Calculated properties

r²SCAN with a full core hole gives an O atom (neighbours Ga at 1.93 Å (which has 4 O), In at 2.22 Å (6 O), Zn at 2.22 Å (4 O), In at 2.34 Å (6 O); 3.91 Å from the defect) at an O vacancy (charge +2; the missing O was bonded to 1 In and 2 Ga; nearest metals In at 1.9 Å, Ga at 2.5 Å, Ga at 2.6 Å, Ga at 3.0 Å and Ga at 3.3 Å) in amorphous oxide with a metal composition of In:Ga:Zn = 2:3:1 (1 eV broadening applied, energy calibrant: measured ZnO peak) (remark: such values missed their lab check; a learned potential made the glass) an onset of the O K-edge absorption (where the cross-section reaches 0.25 Mb) of 532.08 eV, a centroid of the O K-edge absorption (over 528 to 548 eV) of 537.75 eV and a peak energy of the O K-edge absorption (the only peak) of 533.4 eV.
HSE06 gives the ($\mathrm{H_{i}}$–$\mathrm{Zr_{Al}}$) defect complex in wurtzite aluminum nitride (charge +1, spin 1/2, about Cs symmetry, nucleus: Al with 4 N at 1.88 to 1.90 Å, 3.92 Å from the atom with the most spin, mean of 2 alike) (remark: this charge is never the stable one; the isotropic part lacks core polarization) a principal ²⁷Al hyperfine value (smallest in size) of 22.0 MHz, a principal ²⁷Al hyperfine value (middle in size) of 22.0 MHz and a principal ²⁷Al hyperfine value (largest in size) of 31.5 MHz.
DD-PBE0 on HSE06 geometries gives a $\mathrm{C_{O}}$ center in hexagonal lanthana (spin-1 center with charge 0, at the oxygen site with 6 lanthanum neighbors on average 2.73 Å away, symmetry close to C_2h) (remark: such values missed their lab check; not corrected for spin contamination; values under 150 MHz may be the supercell's) a zero-field splitting D (spin-spin part only) of 18210 MHz and a size of the zero-field splitting E (spin-spin part only) of 51 MHz.
rev-vdW-DF2 gives H elimination, SiHN(C(CH$_{3}$)(NCH$_{3}$))(CH$_{3}$)* → SiN(C(CH$_{3}$)(NCH$_{3}$))(CH$_{3}$)* + H*, on Ni/Si-terminated NiSi(010) (b < a < c axis convention) (remark: this method missed its lab check) an activation barrier from the adsorbed reactant of 0.60 eV.